When an O atom (bonded to 2 In and 2 Zn; 3.10 Å from the defect) at an O vacancy (charge +2; the missing O was bonded to 1 In and 3 Zn; nearest metals Zn at 1.9 Å, Zn at 2.3 Å, Zn at 2.4 Å, In at 2.5 Å and In at 3.3 Å) in amorphous In-Zn oxide (In:Zn = 2:1) is calculated with LAK on r2SCAN geometries (remark: such values missed their lab check; a learned potential made the glass), the C_Q(¹⁷O) is 1.43 MHz.

We ran DFT (r2SCAN) on AlTi in #123 (L1₀ structure, shear on the (110) plane in the [1-10] direction, all other stress components relaxed) (remark: run without spin, though a magnetic state lies lower at the highest stress) and found that its volume strain ε_V under 1.4% applied shear strain is 0.0 %, its volume strain ε_V under 3.5% applied shear strain is 0.0 %, its volume strain ε_V under 7% applied shear strain is 0.0 %, its volume strain ε_V under 10.5% applied shear strain is 0.0 %, its volume strain ε_V under 14% applied shear strain is 0.1 % and its volume strain ε_V under 17.5% applied shear strain is 0.2 %.

When a Ga atom (with a share of the trapped electrons; neighbours O at 1.89, 1.91, 2.05 and 2.10 Å; nearest metal In at 3.05 Å; 1.62 Å from the defect) at an O vacancy (charge 0; the missing O was bonded to 3 In and 1 Ga; nearest metals Ga at 1.6 Å, In at 2.0 Å, In at 2.3 Å, In at 2.7 Å and Ga at 3.4 Å) in amorphous oxide of In and Ga in the atomic ratio 3:1 is calculated with HSE06 ΔSCF on r2SCAN geometries (remark: not checked against measurements; a learned potential made the glass; it may ionize in a larger cell), the ΔBE(Ga 2p) relative to the Ga mean in the defect-free film is -0.60 eV.

When CHOH on EtCp-precovered Rh(211) (1.7 EtCp/nm²) (periodic surface cell of 1.78 square nanometres) is calculated with rev-vdW-DF2 (remark: this method missed its lab check on clean surfaces), the ΔE_f (vs. CH4(g), H2O(g), H2(g)) is 0.68 eV.

When an antiparallel bilayer of GaSe-type AlSe on PtSe2 in AbC AccA stacking (stacking sequence read from the bottom up, capital letters denote anions, lattice-matched by strain) is calculated with optB86b-vdW (remark: not checked against measurements), the VBM relative to the vacuum level above is -5.413 eV and the E_C − E_vac,top is -4.220 eV.

We ran RPBE//rev-vdW-DF2 on the elementary step CH3OH* → CH2OH* + H* on PF3-covered Mo(110) with 3.6 preadsorbed PF3 per nm² (periodic surface cell of 1.12 square nanometres) and found that its activation energy from the adsorbed reactant is 0.87 eV, its reverse activation barrier from the separately adsorbed products is 1.16 eV and its transition-state energy relative to that on the clean surface, both referenced to the gas phase is -0.20 eV.

We ran r2SCAN+rVV10//rev-vdW-DF2 on the reaction cyclo[CH(SiI)CHCHCHCH]* → cyclo[CH(Si)CHCHCHCH]* + I* on Si-terminated C49-TiSi2(021) (axes a < c < b) (remark: the same calculation in rev-vdW-DF2 missed its lab check; the barrier may be too low, as DFT didn't follow the whole path) and found that its activation energy from the adsorbed reactant is 0.49 eV.

When Hg on Zn's site at the threading edge (a-type) dislocation in ZnO in #186 (Burgers vector 1/3⟨11-20⟩, line along [0001], glide plane (1-100), core structure: 8 ring, one defect per 10.4 Å of line) is calculated with HSE06 on r2SCAN geometries (remark: the same calculation in r2SCAN missed its lab check in Si), the E_b to the dislocation (E_b > 0 attractive), E_F − E_VBM = 0.21 eV is 0.93 eV and the E_b to the dislocation (E_b > 0 attractive), E_F − E_VBM = 2.45 eV is 0.93 eV.

When a Cl atom (in Cl3Ge; bonded to Ge) of reacted GeCl4 (split into Cl3Ge (on Hf and O) and Cl (on Hf)) on surface-hydroxylated m-HfO2(-111) (2.3 OH_t and 2.3 OH_br per nm²) (0.76 nm⁻² coverage) is calculated with r2SCAN+rVV10 (remark: other products may be lower), the r(Cl-Ge) is 2.18 angstrom and the height above the topmost non-hydrogen atom of the adsorbate-free surface is 1.6 angstrom.

We ran PBEsol (partly with r2SCAN force constants) + T-matrix and Boltzmann transport on a Fe_Si center in 3C-SiC (charge state +2, 2 unpaired electrons, free-carrier scattering neglected, defect concentration 1 × 10²⁰ cm⁻³) (remark: the same calculation in r2SCAN missed its lab check on dopants that give free carriers; the defect's scattering is probably a little low; leaves out scattering by the defect's spin or reorientation; may not be converged in the phonon mesh; from a small supercell, whose images affect the defect strongly) and found that its phonon thermal conductivity k_ph at 300 K for a Casimir length of 20 nm is 28.7 W/mK, its phonon thermal conductivity k_ph at 300 K for a Casimir length of 100 nm is 62.6 W/mK and its phonon thermal conductivity k_ph at 300 K for a Casimir length of 1000 nm is 118 W/mK.

We ran RPBE ΔSCF on r2SCAN+rVV10 geometries on a C atom (bonded to 3 H and B) of intact adsorbed BMe3 on clean NiSi(010) surface (indexed in Pnma with b as the shortest axis) (0.89 nm⁻² coverage) (remark: its lab check passed, but had no case like this; the thin slab distorts; the surface is metastable, as it has a lower form) and found that its C 1s binding energy (referenced to the Fermi level, calibrated to one measured line) is 283.72 eV.

When the band of the Si-O stretch of OH bonded to Si (mixed with the motion of the slab's own bonds; bend of OH bonded to Si; the higher in wavenumber of 2 such; 2 modes per cell) at the reacting site after the step O-HfBr3* + H2O → O-HfBr2(OH)* + HBr (earlier: HfBr4 binds at O-H and loses Br as HBr) on alpha-cristobalite SiO2 (101) surface carrying 4.9 × 10¹⁴ single silanols/cm² (slab model with a cell area of 1.6 nm²) is calculated with rev-vdW-DF2 (remark: not checked against measurements; the product may have lower forms), the infrared intensity per cell for polarization perpendicular to the surface is 3.7 km/mol.